compound  space group  functional  remark  energy of mixing from ZrPtS4 and ZrSnS4 in the P2/m structure [meV/atom]
Zr2SnPtS8  C2/m  optB88-vdW  doubtful: it includes the strain energy of another functional's geometry  1.063